A (10-10)-oriented surface of GaP (gallium(III) phosphide) [P63mc] (wurtzite structure, 20.0 Å slab, relaxed in the 1×1 cell, cut between atomic planes 2.22 Å apart, with Ga and P outermost on both sides) was studied in r2SCAN (remark: may be a surface state), where its depth of the highest filled level below the vacuum level equals 5.39 eV.
Within r2SCAN, a (10-10)-oriented surface of BeO (beryllia) [P63mc] (wurtzite structure, 18.7 Å slab, relaxed in the 1×1 cell, cut between atomic planes 1.56 Å apart, with Be and O outermost on both sides) (remark: may be a surface state) is found to have a depth of the highest filled level below the vacuum level of 7.44 eV.